According to DFT (PBEsol), C-site P (next to 5 Nb) in hexagonal C1 N1 Nb1 Ti1 [P-6m2] (8.33% P) has an average DOS within approximately ±0.4 eV of the Fermi level of 0.485 states/eV per atom.

According to vdW-DF-cx, hexagonal N4 Nb1 Ta1 V2 [P-6m2] has an average DOS within approximately ±0.4 eV of the Fermi level of 0.321 states/eV per atom.

According to v2-sregTM, monoclinic Ga7 Zr3 (110) [C2/m] (7.7 Å film) has a work function Φ of 4.1 eV.

At the MACE-MPA-0 (machine-learned potential) level, the (100) surface of LaMnRuP2 [I-4m2] (6.0 Å film) shows a surface energy γ of 1.4 J/m².

At the r2SCAN meta-GGA level, scheelite-type strontium chromate(VI) shows an electron effective mass m* of 2.15 m_0.

At the r2SCAN meta-GGA level, orthorhombic La2 Ru2 Zn1 [Immm] shows an average DOS within approximately ±0.4 eV of the Fermi level of 0.688 states/eV per atom.

According to mTASK, Pb substituting for Ag in RbAg2PS2Se2 [C2] (1 in 8) has a M_tot per cell of 0.993 μB and a largest local magnetic moment (spin contribution) of 0.263 μB.

According to DFT-LDA, the (110) surface of Cs2NaTiCl6 [Fm-3m] (10.9 Å film) (remark: doubtful: it includes the strain energy of another functional's geometry) has a surface energy γ of 0.3 J/m².

According to DFT (PBEsol), monoclinic Al1 As3 B3 P1 [Pm] has an average volume per atom of 15 Å^3/atom.

At the DFT (PBEsol) level, Co-site Fe in full-Heusler HfCo2Sn (1 in 16) shows a lattice parameter a of 6.170 Å, a doped-site bond distance d_avg, averaged over the 8 nearest neighbours of 2.664 Å and a per-atom volume change ΔV/V0 of -0.092 %.

According to r2SCAN meta-GGA, monoclinic Cl2 H3 Rb5 (100) [C2/m] (18.7 Å film) has a conduction band minimum below the vacuum level of 0.3 eV.

According to HSE06 hybrid DFT, a thin (001)-oriented layer of Cr2 S4 Zr1 (about 11 Å thick (on the ordered crystal's own axes), with O for the outermost S) has a magnetization M of 1.0 μB/atom.